DFT results

r2SCAN predicts that an O atom (bonded to 4 In; 3.68 Å from the defect) at interstitial H (charge -1; as a hydroxyl; nearest metals In at 2.6 Å, Ga at 2.7 Å, In at 2.7 Å, In at 2.7 Å and In at 2.8 Å) in amorphous phase of In-Ga-Zn-O with 10:1:1 cation stoichiometry (remark: such values missed their lab check; a learned potential made the glass; it may ionize in a larger cell; metals trap two of the electrons, and in HSE06 such forms are almost never as stable as charge +1) has an electric quadrupole coupling constant C_Q of the O-17 nucleus of 2.03 MHz and an electric-field-gradient (EFG) asymmetry η of 0.77.
PBEsol on HSE06 geometries gives a phosphorus–indium divacancy in InP (charge +1, spin 1/2, about Cs symmetry, nucleus: In with 4 P at 2.52 to 2.62 Å, 6.36 Å from the atom with the most spin, mean of 2 alike) a site spin magnetisation (Voronoi-cell integration) of 0.010 electrons.
ωB97M-V//ωB97X-D3(BJ) gives the dipolar dissociation (DD) channel e⁻ + Nb(NH2)3 → [NH2]⁻ + [Nb(NH2)2]⁺ + e⁻ (gas phase) (remark: not checked against measurements) a thermochemical threshold E_th(0 K) of 9.57 eV.
RPBE on r2SCAN+rVV10 geometries predicts that one Pd atom on substrate-free monolayer 1H-WSe2 with one vacant W site (remark: not checked against measurements; leaving the opening costs more) has a through-sheet diffusion barrier from above, starting at the landing site of 0.04 eV and an E_a for penetration of the sheet from below, from the landing site of 0.04 eV.
harmonic transition-state theory on r2SCAN+rVV10//rev-vdW-DF2 predicts that the reaction CHCHCCHCH* + O* → CHCHCCHC* + OH* on Ni(111) (remark: the same calculation in rev-vdW-DF2 missed its lab check on barriers) has a log10(k_f/s⁻¹) at 200 °C, per site at unit coverages of -1.0, a log10(k_f/s⁻¹) at 300 °C, per site at unit coverages of 1.5, a log10(k_f/s⁻¹) at 400 °C, per site at unit coverages of 3.3 and a log10 of the reverse rate constant in s⁻¹ at 300 °C, per site at unit coverages of 2.8.
optB88-vdW//rev-vdW-DF2 gives cyclo[CH(O)CHCHCHCHCH]_ads → cyclo[CCHCH(O)CHCHCH]_ads + H_ads at the molybdenum (321) surface (remark: the same calculation in rev-vdW-DF2 missed its lab check) an activation barrier relative to the adsorbed reactant of 1.24 eV.
DD-PBE0 on HSE06 geometries gives the complex formed by a silicon vacancy and substitutional carbon on the silicon site in zincblende SiGe [F-43m, cubic] (an ordered alloy, charge +1, spin 1/2, about Cs symmetry, nucleus: Ge with 1 C at 2.08 Å and 3 Si at 2.44 Å, 3.41 Å from the atom with the most spin) (remark: sensitive to the k-mesh; the isotropic part lacks core polarization) a ⁷³Ge isotropic HF parameter a of -7.36 MHz and a ⁷³Ge dipolar hyperfine constant T (A∥ = a_iso + 2T) of -1.28 MHz.
HSE06 on r2SCAN geometries gives a Zn atom (bonded to 4 O; 3.76 Å from the defect) at an O vacancy holding one H (charge +1; as H on metal; the missing O was bonded to 1 Ga and 3 Zn; nearest metals Zn at 1.8 Å, Zn at 1.9 Å, Zn at 2.6 Å, Ga at 3.0 Å and In at 3.4 Å) in InGaZnO4 with an amorphous structure (remark: such values missed their lab check; a learned potential made the glass) a ⁶⁷Zn C_Q of 29.2 MHz.
LAK on r2SCAN geometries gives an O atom (bonded to 2 In and 1 Ga at 1.83 to 2.09 Å) in amorphous phase of In-Ga-Zn-O with 2:1:2 cation stoichiometry (undefected host, quenched structure no. 3) (remark: such values missed their lab check; a learned potential made the glass) an electric quadrupole coupling constant C_Q of the O-17 nucleus of 5.02 MHz.
r2SCAN+rVV10 gives a cubic MgO (100) slab model (rock salt, Fm-3m, 8 cation layers, no substrate) (bare slab, in-plane cell relaxed, areas from the unrelaxed cell) (remark: not checked against measurements) an average surface M–O_5c bond length of 2.08 angstrom and an average Bader charge on surface O atoms bonded to 5 cations of -1.67 e.
r2SCAN+rVV10 gives Lu-doped wurtzite Al0.83Sc0.17N with Lu on 16.7% of cation sites (σ = 0, Al32Sc8Lu8N48 SQS (one configuration), homogeneous P reversal, wurtzite → h-BN-like → inverted wurtzite) (remark: this method missed its lab check; real films switch at far lower fields) an intrinsic switching field from the maximum slope of the energy path, forward of 16.4 MV/cm and an E_c,int from the path's maximum slope, backward direction of 17.9 MV/cm.
PBEsol predicts that a lone rhodium adatom at a B step on Rh(111) whose edge has zinc in every second site (remark: the same calculation in r2SCAN+rVV10 missed its lab check on metal adatoms; the adatom is metastable, as it's lower once it enters or rearranges the surface; the added element's arrangement is assumed) has an E_ads(step foot) relative to the gas-phase atom (negative = exothermic) of -5.859 eV.
PBEsol gives the 1/2⟨110⟩ dislocation with its line perpendicular to the Burgers vector in Au [Fm-3m, cubic] (dislocation with b = 1/2⟨110⟩ lying along ⟨112⟩ in the (111) slip plane, periodic dipole model, 26 Å between cores) (remark: not checked against measurements; the shear moduli aren't converged) a prelogarithmic energy factor of 0.177 eV/Å.
r2SCAN-D4//PBE0-D3(BJ) gives the gas-phase reaction Zr(OMe)4(CO) → Zr(OMe)4 + CO (remark: not checked against measurements) a reaction enthalpy for bond cleavage at 298 K of 10.5 kJ mol⁻¹.
r2SCAN+rVV10 predicts that a surface Ni atom (bonded to 6 Al and 3 Ni, and to C of the adsorbate; level with the adsorbate-free surface's top heavy atom; one of 2 alike) beside reacted CF2 (split into CF (on Al and Ni) and F (on Al)) on bare NiAl(110) (coverage 1.08 per nm²) (remark: other products may be lower) has a Ni-Al bond length (min) of 2.41 angstrom, a d_max(Ni–Al) of 2.62 angstrom, a d_min(Ni–Ni) of 2.69 angstrom, a length of the longest nickel–nickel bond of 2.90 angstrom and a bond length between surface Ni and adsorbate C of 1.90 angstrom.
r2SCAN+rVV10 gives the reaction Al(CH3)3(g) + H* → Al(CH3)2* + CH4(g) (exchange with a surface group; the molecule's C atom bonds to the surface group's H atom, and the rest of the molecule stays on the surface) at a surface N atom on H-covered AlN(000-1) surface (H adatoms at 0.75 per surface atom, 1.00 nm² cell) a Bader charge of the reacting N atom at the transition state of -2.33 e, a Bader charge of the reacting H atom at the transition state of 0.33 e, a Bader charge of the reacting Al atom at the transition state of 2.42 e and a Bader charge of the reacting C atom at the transition state of -0.51 e.
r2SCAN predicts that polar orthorhombic (Pca21) Hf0.5Zr0.5O2 with Al on 6.25% of the cation sites and compensating vacancies on 1.56% of the O sites ((001) film with ε_xx = ε_yy = 0% in the film plane, one Hf15Zr15Al2O63 SQS supercell, homogeneous reversal, former spacer layers carrying the polarization afterwards and former polar layers acting as spacers) (remark: not checked against measurements) has an energy of the switched state relative to the initial state, with the dopant sites unchanged of 19.8 meV per formula unit and a ferroelectric polarization P_s along c, half of the total reversal 2P_s of 39.7 μC cm⁻².
rev-vdW-DF2//r2SCAN+rVV10 gives the etch step *Zr + *OH + HCl(g) → *Zr-Cl + H2O(g) (HCl turning OH into H2O; once the site has reacted with 1 HCl) on pristine monoclinic ZrO2(-111) (surface area of 1.33 nm² per cell) (remark: not checked against measurements; other bonds change too) an overall reaction energy, separated reactants to separated products of -0.24 eV, a reaction energy ΔE = E(separated products) − E(separated reactants), best site found of -0.30 eV and a desorption energy of the volatile product of 0.56 eV.
RPBE//rev-vdW-DF2 gives CH3C(C)CH2 adsorbed on Al-terminated γ-TiAl(110) (remark: the same calculation in rev-vdW-DF2 missed its lab check) a formation energy relative to CH4(g) and H2(g) of 4.76 eV.
r2SCAN + transition-state theory with r2SCAN vibrations predicts that V_Co–V_Si complex in CoSi [P2_13, cubic] (remark: this method missed its lab check on diffusion in compounds; a lower path may exist; uses lower magnetic states in which it wasn't relaxed) has a base-10 logarithm of the defect diffusivity in cm²/s at 300 °C of -14.7.
r2SCAN+rVV10 predicts that diethyl disulfide adsorbed on amorphous SiO2 with 4.1 OH per nm² (1.45 nm² cell) (remark: not checked against measurements; one patch of a glass that a learned potential made; the slab has a lower form) has an E_ads of the molecule (negative = bound) of -1.04 eV.
HSE06 gives substitutional molybdenum on the lithium site in ferroelectric LiTaO3 [R3c, rhombohedral] (remark: less sure for a partly filled d or f shell; the host's gap is unsure) a (4+/3+) level relative to the valence band maximum of 2.73 eV, a (4+/3+) level's depth below the conduction band minimum of 2.75 eV, a (3+/2+) level relative to the valence band maximum of 3.09 eV, a (3+/2+) level's depth below the conduction band minimum of 2.40 eV, a (2+/+) level relative to the valence band maximum of 4.33 eV and a (2+/+) level's depth below the conduction band minimum of 1.16 eV.
PBE0-D3(BJ) on r2SCAN+rVV10 geometries predicts that the reaction Si-O + H2O → Si-OH + H-O of one molecule with one Si-O bond in amorphous-phase Al2SiO5 (one representative site, d(Si–O) = 1.6 Å, ∠Si–O–Si = 137°, attacked Si bound to 4 O, leaving O to 2 Si) (remark: a learned potential made the glass; the attacked bond doesn't fully break; a higher saddle may lie on the way) has a computed transition-state band gap at Γ of 6.32 eV.
r2SCAN gives F_O in amorphous In-Ga-Zn-O (In:Ga:Zn = 2:2:1) (O site initially coordinated by four In (2.10, 2.11, 2.16, 2.65 Å), Fermi level at the CBM, chemical potentials from ½F2 and ½O2) (remark: a learned potential made the glass; not checked against measurements; one site in one model; includes a lasting rearrangement of the glass) a charged-state formation energy (q = +1) of -1.18 eV.
HSE06-D3(BJ) on r2SCAN+rVV10 geometries gives a parallel WSe2 bilayer at 50% of the in-plane displacement from AbA BcB to AbA CaC (at 0.5 GPa vertical pressure, sites listed from the bottom up, capitals for anions) (remark: not checked against measurements; sensitive to the layer spacing, which this method didn't relax) a ΔH relative to AbA BcB of 31.80 meV per unit cell.
rev-vdW-DF2 predicts that Ge substituting for one Si atom at a depth of 2.5 Å in Si-terminated tetragonal WSi2(112) has a height of the germanium atom over the uppermost atoms of the pristine surface of -2.50 angstrom, a Ge off-centering distance of 0.03 angstrom, a Ge–Si NN distance of 2.58 angstrom, a Ge–W NN distance of 2.63 angstrom, a q_Bader(Ge) of -0.15 e and a maximum displacement of the host atoms of 0.23 angstrom.
RPBE-D3//r2SCAN+rVV10 predicts that H2O2 adsorbed on 4H-SiC(0001), with one H on each top Si atom (coverage 1.02 per nm², intact) (remark: not checked against measurements; at best metastable, as a reacted form is lower in r2SCAN+rVV10) has an electronic adsorption energy ΔE_ads, exothermic negative of -0.15 eV.
PBE0-D3(BJ)/SMD//B3LYP-D4 predicts that Si–O bond cleavage in Si(OSiH3)2(OH)-OH (a cluster model of SiO2) by HF2⁻ in aqueous solution (3 additional explicit water molecules, 1 M etchant, associative mechanism) (remark: this method missed its lab check) has an activation free energy at 25 °C (largest rise from the reactants or any earlier minimum) of 56.1 kJ mol⁻¹ and a lg(k/s⁻¹) per bond from Eyring theory at 25 °C and c(etchant) = 1 mol/L of 3.0.
G0W0@r2SCAN + r2SCAN relaxation energies predicts that substitutional tungsten on the zirconium site in HfZrO4 [P2_1, monoclinic] (alloy with an ordered atomic arrangement) (remark: spin-orbit coupling matters here, and is left out; less sure for a partly filled d or f shell; the host's gap may be too narrow; not converged with the cell's size; not checked against measurements) has a (2+/+) level relative to the valence band maximum of 3.06 eV.
r2SCAN predicts that Ru at the Mo(110)/TiN(111) coincidence interface with Ti-terminated TiN (solute coverage 1 atom per 0.98 nm², 14:13 coincidence cell, 0.8° rotation, TiN strained 0.2% and -2.7%) (remark: not checked against measurements; an idealized interface, with no sites tried inside the TiN) has a surface segregation energy, substitutional solute in bulk Mo to the Mo fracture surface, negative if bound of -0.63 eV.
scalar-relativistic r2SCAN predicts that the He–Ga pair (neutral atoms, isolated) (lab energies for He on stationary Ga, classical scattering off the repulsive wall of the lowest electronic state found) (remark: not checked against measurements) has a nuclear stopping cross section at 106 eV of 14.2 eV Å², a nuclear stopping cross section at 317 eV of 19.8 eV Å², a nuclear stopping cross section at 1057 eV of 25.4 eV Å² and a nuclear stopping cross section at 3172 eV of 27.7 eV Å².
a collision-limit estimate on PBE0-D3(BJ) gives the gas-phase reaction Co(hfac)2 → Co(hfac) + hfac (hfac: hexafluoroacetylacetonato) (remark: not checked against measurements) a log10 of the upper-bound first-order rate constant (s⁻¹) in the high-pressure limit at 200 °C of -28.7, a log10 of the upper-bound first-order rate constant (s⁻¹) in the high-pressure limit at 300 °C of -19.9 and a log10 of the upper-bound first-order rate constant (s⁻¹) in the high-pressure limit at 400 °C of -13.8.